First-principles data

At the r2SCAN+rVV10 on rev-vdW-DF2 geometries level, an ordered monolayer of the sulfonic acid C6H6O3S (R-SO3H → RSO3* + ½ H2, R = phenyl) on pristine TiN(100) (remark: not checked against measurements; a small difference, which magnifies errors) shows a reaction energy per additional molecule as coverage goes from 3.20 to 3.74 nm⁻² (negative if favourable) of -2.1 eV and a reaction energy per additional molecule as coverage goes from 3.74 to 4.48 nm⁻² (negative if favourable) of -2.5 eV.

According to r2SCAN+rVV10 on rev-vdW-DF2 geometries, an ordered monolayer of the silanetriol C11H27NO3Si (O-H* + R-Si(OH)3 → O-Si(OH)2R* + H2O, R = 11-aminoundecyl) on β-Si3N4(0001) with 6.0 OH and 6.0 NH per nm² (remark: not checked against measurements; the silanes aren't cross-linked; the uncoated surface has a lower, rebuilt form; a small difference, which magnifies errors) has a reaction energy per additional molecule as coverage goes from 2.00 to 4.00 nm⁻² (negative if favourable) of -1.2 eV.

According to rev-vdW-DF2, an ordered monolayer of the amine C18H39N (R-NH2 → RNH2*, R = octadecyl) on bare (001) surface of the monoclinic polymorph of ZrO2 (remark: not checked against measurements; the surface may rebuild to a lower form; a small difference, which magnifies errors; at one density or more, includes a rearrangement of the surface) has a reaction energy per additional molecule as coverage goes from 2.48 to 3.73 nm⁻² (negative if favourable) of -3.0 eV.

According to rev-vdW-DF2, an ordered monolayer of the sulfonic acid C10H5F17O3S (R-SO3H → RSO3* + ½ H2, R = 1H,1H,2H,2H-perfluorodecyl) on bare Au(111) (remark: not checked against measurements; without the herringbone reconstruction; a small difference, which magnifies errors) has a reaction energy per additional molecule as coverage goes from 2.29 to 2.75 nm⁻² (negative if favourable) of -1.5 eV and a reaction energy per additional molecule as coverage goes from 2.75 to 3.43 nm⁻² (negative if favourable) of -1.1 eV.